Simulation summary

Compound & Space group & Method & Remark & Result \\
\hline
K$_{5}$Pr$_{4}$Si$_{4}$O$_{16}$F & I-4 & DFT (r2SCAN) & signs depend on the cell's orientation & lattice-mediated part of the Pockels coefficient r$_{51}$ 0.09 pm/V; lattice-mediated part of the Pockels coefficient r$_{13}$ 0.01 pm/V; lattice-mediated part of the Pockels coefficient r$_{41}$ 0.05 pm/V; lattice-mediated part of the Pockels coefficient r$_{63}$ -0.01 pm/V \\
SiSeS & Ima2 & r2SCAN and r2SCAN+rVV10 & signs depend on the cell's orientation & lattice-mediated part of the Pockels coefficient r$_{33}$ -0.29 pm/V; lattice-mediated part of the Pockels coefficient r$_{23}$ 0.30 pm/V; lattice-mediated part of the Pockels coefficient r$_{42}$ 0.10 pm/V; lattice-mediated part of the Pockels coefficient r$_{13}$ 0.03 pm/V; lattice-mediated part of the Pockels coefficient r$_{51}$ -0.03 pm/V \\
Ba$_{2}$YInSe$_{5}$ & Cmc2$_{1}$ & r2SCAN and r2SCAN+rVV10 & signs depend on the cell's orientation & lattice-mediated part of the Pockels coefficient r$_{51}$ 0.32 pm/V; lattice-mediated part of the Pockels coefficient r$_{13}$ 0.38 pm/V; lattice-mediated part of the Pockels coefficient r$_{23}$ -0.73 pm/V; lattice-mediated part of the Pockels coefficient r$_{42}$ -0.62 pm/V; lattice-mediated part of the Pockels coefficient r$_{33}$ 0.00 pm/V \\
SrWON$_{2}$ & Pca2$_{1}$ & DFT (r2SCAN) & signs depend on the cell's orientation & lattice-mediated part of the Pockels coefficient r$_{33}$ -9.23 pm/V; lattice-mediated part of the Pockels coefficient r$_{51}$ -8.21 pm/V; lattice-mediated part of the Pockels coefficient r$_{42}$ -8.03 pm/V; lattice-mediated part of the Pockels coefficient r$_{13}$ 7.86 pm/V; lattice-mediated part of the Pockels coefficient r$_{23}$ 1.59 pm/V \\
BaSr3Zr4O12 & Pm & DFT (r2SCAN) & signs depend on the cell's orientation & lattice-mediated part of the Pockels coefficient r$_{33}$ 1.13 pm/V; lattice-mediated part of the Pockels coefficient r$_{11}$ -1.01 pm/V; lattice-mediated part of the Pockels coefficient r$_{42}$ 0.56 pm/V; lattice-mediated part of the Pockels coefficient r$_{51}$ 0.56 pm/V; lattice-mediated part of the Pockels coefficient r$_{31}$ 0.45 pm/V; lattice-mediated part of the Pockels coefficient r$_{62}$ 0.28 pm/V \\
Bi3O3(AsO4) & R3m & DFT (r2SCAN) & signs depend on the cell's orientation & lattice-mediated part of the Pockels coefficient r$_{33}$ 9.96 pm/V; lattice-mediated part of the Pockels coefficient r$_{51}$ 5.55 pm/V; lattice-mediated part of the Pockels coefficient r$_{13}$ 4.98 pm/V; lattice-mediated part of the Pockels coefficient r$_{22}$ 0.24 pm/V \\
Cd$_{2}$ZnS$_{3}$ & Imm2 & DFT (r2SCAN) & signs depend on the cell's orientation & lattice-mediated part of the Pockels coefficient r$_{42}$ 0.93 pm/V; lattice-mediated part of the Pockels coefficient r$_{51}$ -1.09 pm/V; lattice-mediated part of the Pockels coefficient r$_{23}$ 0.86 pm/V; lattice-mediated part of the Pockels coefficient r$_{13}$ -0.82 pm/V; lattice-mediated part of the Pockels coefficient r$_{33}$ 0.05 pm/V \\
KVO$_{2}$(SO$_{4}$) & P2$_{1}$2$_{1}$2$_{1}$ & DFT (r2SCAN) & signs depend on the cell's orientation & lattice-mediated part of the Pockels coefficient r$_{63}$ -0.86 pm/V; lattice-mediated part of the Pockels coefficient r$_{41}$ -0.65 pm/V; lattice-mediated part of the Pockels coefficient r$_{52}$ -0.45 pm/V \\
Ag$_{4}$ZrSe$_{4}$ & I-42m & r2SCAN and r2SCAN+rVV10 & signs depend on the cell's orientation & lattice-mediated part of the Pockels coefficient r$_{41}$ 1.20 pm/V; lattice-mediated part of the Pockels coefficient r$_{63}$ 1.42 pm/V \\
Cd3SeS2 & Fdd2 & r2SCAN and r2SCAN+rVV10 & signs depend on the cell's orientation & lattice-mediated part of the Pockels coefficient r$_{42}$ -1.05 pm/V; lattice-mediated part of the Pockels coefficient r$_{23}$ -1.03 pm/V; lattice-mediated part of the Pockels coefficient r$_{51}$ 1.05 pm/V; lattice-mediated part of the Pockels coefficient r$_{13}$ 1.04 pm/V; lattice-mediated part of the Pockels coefficient r$_{33}$ 0.01 pm/V \\
CaSnTeO$_{6}$ & P312 & DFT (r2SCAN) & signs depend on the cell's orientation & lattice-mediated part of the Pockels coefficient r$_{22}$ 0.07 pm/V; lattice-mediated part of the Pockels coefficient r$_{41}$ -0.04 pm/V \\
BaIn(BF$_{4}$)F$_{2}$ & P1 & DFT (r2SCAN) & signs depend on the cell's orientation & lattice-mediated part of the Pockels coefficient r$_{33}$ -2.99 pm/V; lattice-mediated part of the Pockels coefficient r$_{21}$ -1.84 pm/V; lattice-mediated part of the Pockels coefficient r$_{31}$ 1.07 pm/V; lattice-mediated part of the Pockels coefficient r$_{32}$ -1.24 pm/V; lattice-mediated part of the Pockels coefficient r$_{22}$ 1.33 pm/V; lattice-mediated part of the Pockels coefficient r$_{12}$ 1.13 pm/V \\